Crystal & Space group & System & Method & Remark & Result \\
\hline
SrCuSn & P63/mmc & - & vdW-DF-C09 & doubtful: it relaxed to a cell whose proportions differ from the given one's by over 8% & lowest optical phonon at the zone centre (negative if imaginary) 69.31 cm⁻¹ \\
AuInS2 & P42/m & - & PET-OMat-S (machine-learned potential) & - & lowest optical phonon at the zone centre (negative if imaginary) 44.55 cm⁻¹ \\
NbNi2Al & P4/mmm & - & PBEsol & - & lowest optical phonon at the zone centre (negative if imaginary) 165.5 cm⁻¹ \\
Lu3Al7 & Cmmm & - & PBEsol & - & lowest optical phonon at the zone centre (negative if imaginary) 34.63 cm⁻¹ \\
NaHg2GaSe3S & Cm & - & PET-OMat-S (machine-learned potential) & - & lowest optical phonon at the zone centre (negative if imaginary) 16.94 cm⁻¹ \\
NaBeAs & P6_3/mmc & - & PBEsol & - & lowest optical phonon at the zone centre (negative if imaginary) 67.01 cm⁻¹; mean electronic relative permittivity 8.366; long-wavelength refractive index (mean over directions) 2.892 \\
Ag2AlBO4 & I-4 & - & SevenNet-l3i5 (machine-learned potential) & - & lowest optical phonon at the zone centre (negative if imaginary) 75.63 cm⁻¹ \\
Cu5Ge & C2/m & - & MACE-MPA-0 (machine-learned potential) & - & lowest optical phonon at the zone centre (negative if imaginary) 110.5 cm⁻¹ \\
carbon ditelluride (CTe2) & Cmce & 6 GPa & r²SCAN+D3(BJ) & - & lowest optical phonon at the zone centre (negative if imaginary) -55.26 cm⁻¹ \\
carbon dioxide (CO2) & P4_2/mnm & 4 GPa & rVV10 & - & lowest optical phonon at the zone centre (negative if imaginary) 146.7 cm⁻¹ \\
CrRu2ZnCd & Pmmn & - & PET-OMat-S (machine-learned potential) & - & lowest optical phonon at the zone centre (negative if imaginary) 21.37 cm⁻¹ \\
MnNi6 & C2/m & - & SevenNet-l3i5 (machine-learned potential) & - & lowest optical phonon at the zone centre (negative if imaginary) 111.9 cm⁻¹ \\
Hf3Co2Li3 & P-62m & - & SevenNet-0 (machine-learned potential) & doubtful: it relaxed to a cell whose proportions differ from the given one's by over 8% & lowest optical phonon at the zone centre (negative if imaginary) 65.72 cm⁻¹ \\
BaAg2HfSe4 & I222 & - & r2SCAN & - & lowest optical phonon at the zone centre (negative if imaginary) 28.44 cm⁻¹ \\
IrNiP & P4/nmm & - & r2SCAN & - & lowest optical phonon at the zone centre (negative if imaginary) 41.29 cm⁻¹ \\
SrCaSb & I4/mmm & - & PET-MAD-S 1.6 (machine-learned potential) & - & lowest optical phonon at the zone centre (negative if imaginary) 67.51 cm⁻¹ \\
Ru4O5 & Cmcm & - & PET-OMat-S (machine-learned potential) & - & lowest optical phonon at the zone centre (negative if imaginary) -116.0 cm⁻¹ \\
Sr2Au6Ge & Fm-3m & - & PET-MAD-S 1.6 (machine-learned potential) & - & lowest optical phonon at the zone centre (negative if imaginary) 42.67 cm⁻¹ \\
Cs3Nb2S11 & C2/c & - & PET-OMAD-S (machine-learned potential) & - & lowest optical phonon at the zone centre (negative if imaginary) 19.47 cm⁻¹ \\
Ta6PdSn & P3 & - & PET-OMAD-S (machine-learned potential) & - & lowest optical phonon at the zone centre (negative if imaginary) 68.96 cm⁻¹ \\
Re6CoNi & P-6m2 & - & MACE-MPA-0 (machine-learned potential) & - & lowest optical phonon at the zone centre (negative if imaginary) 37.17 cm⁻¹ \\
Pd2Ni & P-3m1 & - & PET-OMat-S (machine-learned potential) & - & lowest optical phonon at the zone centre (negative if imaginary) 81.59 cm⁻¹ \\
Sn2NbS6 & - & ultrathin sheet & r2SCAN & - & lowest optical phonon at the zone centre (negative if imaginary) -29.56 cm⁻¹ \\
PdHF6 & C2/m & - & optB88-vdW & - & lowest optical phonon at the zone centre (negative if imaginary) 51.82 cm⁻¹ \\